Simulation summary

Q: What does r2SCAN+rVV10 with HSE06 band edges give for the Ta<sub>4</sub>N<sub>5</sub>(001)/Xe(100) interface (remark: this method failed a lab check: a barrier's change between two metals on one substrate)?
A: The electron injection barrier is 1.29 eV and the hole injection barrier is 5.68 eV.

Task: estimate the r2SCAN+rVV10 with HSE06 band edges result for the δ-NbN(100)/InSb(110) interface (remark: this method failed a lab check: a barrier's change between two metals on one substrate).
Answer: electron injection barrier 0.241 eV and hole injection barrier -0.152 eV

Task: estimate the r2SCAN+rVV10 with HSE06 band edges result for the Ti<sub>2</sub>AlN(0001)/hexagonal MoS<sub>2</sub>(0001) interface (remark: this method failed a lab check: a barrier's change between two metals on one substrate).
Answer: electron injection barrier 0.767 eV and hole injection barrier 0.679 eV

Task: estimate the r2SCAN+rVV10 with HSE06 band edges result for the PrCd(111)/hexagonal MoS<sub>2</sub>(0001) interface (remark: this method failed a lab check: a barrier's change between two metals on one substrate; 4f levels left out).
Answer: electron injection barrier 0.452 eV and hole injection barrier 0.994 eV